First-principles data

harmonic transition-state theory on r2SCAN+rVV10//rev-vdW-DF2 gives the reaction Co(acac)2* + H* → Co(acac)* + Hacac* on Co/Si-terminated CoSi2(110) (Hacac: acetylacetone (enol), acac: acetylacetonate) (remark: the same calculation in rev-vdW-DF2 missed its lab check on barriers; a lower path, on which other bonds change too, may exist; only an estimate, as no saddle converged) a log10 of the forward rate constant in s⁻¹ at 200 °C, per site at unit coverages of -10.4, a log10 of the forward rate constant in s⁻¹ at 300 °C, per site at unit coverages of -6.2, a log10 of the forward rate constant in s⁻¹ at 400 °C, per site at unit coverages of -3.3 and a log10 of the reverse rate constant in s⁻¹ at 300 °C, per site at unit coverages of -12.8. ωB97M-V/C-PCM//B3LYP-D4 predicts that the reaction of H₃PO₄ with Al(OH)₂(H₂O)–NH₂ (model compound for AlN) that cleaves the Al–N linkage in aqueous solution (pathway with the entering group first bound to the metal, at 1 M etchant with 3 more explicit waters) (remark: this method missed its lab check; the metal has fewer neighbors than in many solids, so may react far more easily than its film; the metal may hold too few waters; ωB97M-V's barriers on metals are below measured ones) has a ΔG‡ at 25 °C (maximum rise in G from the reactants or any prior minimum) of 28.7 kJ mol⁻¹ and a log10 of the Eyring rate constant per bond (s⁻¹) at 25 °C and 1 M etchant of 7.8. rev-vdW-DF2 gives the band of the antisymmetric Ti-N stretch of NH bonded to three Ti (mixed with the Ti-N stretch of NH bonded to three Ti; 19 modes per cell) on TiN(111) with a full layer of NH in place of the next N layer (0.9 nm² surface cell) (remark: not checked against measurements; an idealized termination; less sure, as it couples to atoms that were held) an infrared intensity I⊥ (per cell, field perpendicular to the surface plane) of 0.0 km/mol. DFT-r2SCAN gives an unsupported (101̄0) film with a thickness of 1.9 nm, made of Pt₂Al₃ (P3̄m1, no. 164) (16 atomic layers, Al-terminated on both sides, T = 300 K, transport along [12̄10], projected onto atomic spheres) a relative contribution of atomic layer 7 from the top (aluminum) to the ballistic conductance of 1.4 % and a layer-resolved ballistic conductance fraction (layer 8 from the top, mixed Al–Pt plane) of 9.8 %. spin-polarized r2SCAN+rVV10 on geometries relaxed without spin predicts that a shorted capacitor of polar (Pca21) Hf0.5Zr0.5O2 (001) between RuAl(110) electrodes (8 cation planes thick, ordered alloy, CsCl-type RuAl strained to fit the film, abrupt single-domain model, polarization counted from cubic fluorite, with 1/2 F added for each outermost cation at its top interface, polarized toward the top interface) (remark: the same calculation in HSE06 missed its lab check) has an n-type SBH (polarization away from the interface) of 1.69 eV, an electron SBH at the interface on the head side of the polarization vector of 2.18 eV, a p-type SBH (polarization away from the interface) of 2.91 eV and a hole Schottky barrier height with polarization pointing toward the interface of 2.43 eV. G0W0@ωB97X-D3(BJ)//ωB97X-D3(BJ) gives gaseous VO(OiPr) (name: isopropoxooxovanadium) (remark: not checked against measurements) a binding energy of the occupied level numbered 1 from the HOMO, degenerate sets counted once of 8.3 eV, a binding energy of the occupied level numbered 2 from the HOMO, degenerate sets counted once of 10.2 eV, a binding energy of the occupied level numbered 3 from the HOMO, degenerate sets counted once of 10.2 eV, a binding energy of the occupied level numbered 4 from the HOMO, degenerate sets counted once of 11.2 eV, a binding energy of the occupied level numbered 5 from the HOMO, degenerate sets counted once of 11.6 eV and a binding energy of the occupied level numbered 6 from the HOMO, degenerate sets counted once of 12.9 eV. DFT-r2SCAN gives a Ga atom (bonded to 4 O; 2.77 Å from the defect) at interstitial H (charge +1; as a hydroxyl; nearest metals Zn at 2.2 Å, Zn at 2.6 Å, Ga at 2.7 Å, Ga at 2.8 Å and In at 2.9 Å) in In-Ga-Zn oxide (amorphous, 1:2:1 metal atomic ratio) (remark: such values missed their lab check; a learned potential made the glass) a ⁷¹Ga quadrupole coupling C_Q (eQV_zz/h) of 25.2 MHz and an asymmetry parameter of the nuclear quadrupole interaction of 0.73. DFT-r2SCAN gives F trapped at a vacancy of N in Nb2N (P-31m) (the lowest of the inequivalent N sites, F next to 6 Nb) a minimum F-Nb distance of 2.30 angstrom and a F offset from the closest perfect-lattice N position (a vacancy) of 0.00 angstrom. r2SCAN+rVV10 gives Mo on Mg's site in MgZnSe2 (P-4m2) (an ordered alloy) a d_min(Mo–Se), q = +2 of 2.44 angstrom, a displacement of Mo from the lattice site in charge state +2 of 0.01 angstrom, a d_min(Mo–Se), q = +1 of 2.52 angstrom, a displacement of Mo from the lattice site in charge state +1 of 0.04 angstrom, a d_min(Mo–Se), q = -1 of 2.65 angstrom and a displacement of Mo from the lattice site in charge state -1 of 0.10 angstrom. DFT-r2SCAN predicts that an O atom (bonded to 3 In and 1 Zn; to 2 In, 1 Ga and 1 Zn without the defect; 3.72 Å from the defect) at interstitial H (charge +1; as a hydroxyl; nearest metals Zn at 2.4 Å, Zn at 2.5 Å, Zn at 2.7 Å, Zn at 2.8 Å and Ga at 3.1 Å) in In-Ga-Zn oxide (amorphous, 3:1:2 metal atomic ratio) (remark: not checked against measurements; a learned potential made the glass; without the cell's charged background, about 0.2 eV higher per unit of positive charge; with the core hole its sign may differ) has an initial-state oxygen 1s core-electron binding energy minus its mean value in the film without defects of 0.15 eV and an initial-state O 1s core-level binding energy shift relative to the same atom in the defect-free structure of 0.60 eV. DFT-r2SCAN predicts that a Zn atom (neighbours O at 1.97, 1.98 and 2.00 Å; H at 1.68 Å; nearest metal Ga at 3.12 Å; 1.68 Å from the defect) at an O vacancy holding one H (charge +1; as H on metal; the missing O was bonded to 1 Ga and 3 Zn; nearest metals Zn at 1.7 Å, Zn at 2.1 Å, Zn at 2.2 Å, Ga at 3.0 Å and Zn at 3.4 Å) in amorphous Ga-Zn mixed oxide with a molar Ga-to-Zn ratio of 1:5 (remark: not checked against measurements; a learned potential made the glass; without the cell's charged background, about 0.2 eV higher per unit of positive charge; with the core hole its sign may differ) has an initial-state zinc 1s core-electron binding energy minus its mean value in the film without defects of 0.48 eV and an initial-state Zn 1s core-level binding energy shift relative to the same atom in the defect-free structure of 0.46 eV. rev-vdW-DF2 gives inward diffusion of P at the Pd(111) surface (1.7 P atoms/nm², from its most stable site on the surface to that up to 2.15 Å deep) (remark: not checked against measurements) an overall energy barrier without zero-point correction of 1.09 eV, a ZPE-corrected barrier minus uncorrected barrier of -0.01 eV and a ν0(300 °C) of 4.8e+12 s⁻¹. RPBE on r2SCAN geometries predicts that cadmium impurity atoms dissolved in trinickel silicide (Ni₃Si) (Pm3̄m, no. 221) (chemical-potential range limited by precipitation of the pure elements or by vacancies forming spontaneously, without other compounds as competing phases) (remark: the same calculation in r2SCAN missed its lab check; this route is in doubt) has an equilibrium activation energy for diffusion by the Ni vacancy mechanism, relative to its most stable site (Ni-rich limit) of 3.22 eV and an equilibrium activation energy for diffusion by the Ni vacancy mechanism, relative to its most stable site (Si-rich limit) of 1.53 eV. optB88-vdW//rev-vdW-DF2 gives C₂H₅ on Rh(111) with 6.0 preadsorbed Cl atoms per nm² (supercell area of 1.01 nm²) (remark: the same calculation in rev-vdW-DF2 missed its lab check on clean surfaces) an E_form using CH₄ gas and H₂ gas as references of 1.05 eV and a weakening of adsorption relative to the clean surface (positive if weaker) of 0.14 eV. DFT-HSE06 predicts that C on O's site in MgZnO2 (Pmc21) (an ordered alloy, on the 2a site with 2 Mg + 2 Zn neighbours at a mean 1.98 Å) has a max. stable charge state q of 6 e and a lowest value of q among the stable charge states of -1 e. DFT-r2SCAN gives a Zn atom (bonded to 4 O; 3.07 Å from the defect) at an O vacancy (charge 0; the missing O was bonded to 2 Ga and 1 Zn; nearest metals Zn at 1.5 Å, Ga at 1.8 Å, Ga at 2.1 Å, Zn at 3.1 Å and Zn at 3.3 Å) in In-Ga-Zn oxide (amorphous, 1:1:2 metal atomic ratio) (remark: such values missed their lab check; a learned potential made the glass; includes a lasting rearrangement of the glass) a ⁶⁷Zn quadrupolar coupling constant C_Q of -17.1 MHz and an asymmetry parameter of the nuclear quadrupole interaction of 0.47.